[RPBE ΔSCF on r2SCAN+rVV10 geometries] clean Cu(110), C atom (in CH3; bonded to 3 H, and to 2 Cu of the surface) of the adsorbed product of the step AlMe3 → AlMe2* + Me*, coverage 0.93 per nm² (remark: not checked against measurements; the product may have lower forms): C 1s CLS (reference: C bonded to 3 H and Al in TMAl gas, WF of the adsorbate-free surface added) = -1.63 eV
[PBEsol ΔSCF on r2SCAN+rVV10 geometries] clean Mo(110), C atom (bonded to H and 2 C, and to 3 Mo of the surface) of intact adsorbed HfCp2Me2, coverage 0.89 per nm² (remark: not checked against measurements; partly dissociated, with a bond stretched by over 18%; at best metastable, as a reacted form is lower): core-level C 1s binding-energy shift (relative to C bonded to H, 2 C and Hf in gaseous HfCp2Me2, after adding the adsorbate-free surface's work function) = -0.48 eV
[HSE06 ΔSCF on r2SCAN+rVV10 geometries] SiO2(101) (α-cristobalite, 4.9 OCH3 nm⁻²), C atom (in C2H5S; bonded to 3 H and C) of reacted EtSH (split into C3H8S (with CH3 from the slab, with no bond to the surface) and H (on O)), coverage 0.61 per nm² (remark: not checked against measurements; other products may be lower): C 1s XPS chemical shift from C bound to 3 H and one C in gas-phase CH3CH2SH = -1.03 eV
[r2SCAN ΔSCF on r2SCAN+rVV10 geometries] bare rutile SnO2(110), C atom (in C3H9Si; bonded to 3 H and Si; C-Si 1.85 Å; one of 2 alike) of reacted SiMe3Cl (split into C3H9Si (on O) and Cl (on Sn)), coverage 0.78 per nm² (remark: not checked against measurements; other products may be lower): C 1s core-level shift with respect to C bound to 3 H and Si in gaseous trimethylchlorosilane = -0.67 eV, initial state contribution to the C 1s XPS shift relative to C bonded to 3 H and Si in SiMe3Cl vapour = 0.39 eV, ΔEFS, final-state part of the C 1s CLS referenced to C bound to 3 H and Si in gaseous (CH3)3SiCl = -1.06 eV
[HSE06 ΔSCF on r2SCAN+rVV10 geometries] AlN(10-10), with one NH2 on each top Al and one H on each top N, C atom (in C2H3O2, which has no bond to the surface; bonded to 3 H and C) of reacted acetic acid (split into C2H3O2 (with no bond to the surface) and H (on N)), coverage 1.08 per nm² (remark: not checked against measurements; other products may be lower): ΔEB(C 1s) relative to C coordinated by 3 H and one C in AcOH gas = -2.42 eV
[PBEsol ΔSCF on r2SCAN+rVV10 geometries] wurtzite ZnO(10-10) face after fluorination to 11.9 F atoms per nm², C atom (in CH3; bonded to 3 H, and to Zn of the surface) of reacted InMe3 (split into C2H6In (on F and O) and CH3 (on Zn)), coverage 0.75 per nm² (remark: not checked against measurements; the surface is metastable, as it has a lower form; other products may be lower): ΔEB(C 1s) relative to gas-phase TMIn (C bound to 3 H and In) = 0.41 eV
[PBEsol ΔSCF on r2SCAN+rVV10 geometries] OH- and NH-covered beta-phase Si3N4(0001) (6.0 and 6.0 per nm², respectively), C atom (in C12H33HfN4; bonded to 3 H and C; one of 4 alike) of reacted Hf(NEtMe)4 (turned into C12H33HfN4 (with H from the slab, on O)), coverage 0.67 per nm² (remark: not checked against measurements; the surface is metastable, as it has a lower form; other products may be lower): BE(C 1s) − BE(C 1s of C bonded to 3 H and one C in Hf(NEtMe)4 gas) = 0.31 eV
[r2SCAN ΔSCF on HSE06 geometries] SiO2 on the polar faces of 4H-SiC, C atom (bonded to 1 C at 1.47 Å and 3 Si at 1.70 to 1.97 Å; bonded to the added C; 5.5 Å into the 4H-SiC from the interface at the Si face (0001) of 4H-SiC) at interstitial C (charge -2; 6.6 Å into the 4H-SiC from the interface at the Si face (0001) of 4H-SiC) in a stack (remark: atoms' shifts narrowly missed their lab check; one small model of the interface): ΔEB(C 1s) relative to the same atom in the defect-free system = -2.58 eV